FeZrHf5As2 (space group Amm2); r2SCAN; average distance between Hf and its 2 nearest neighbours 2.727 Å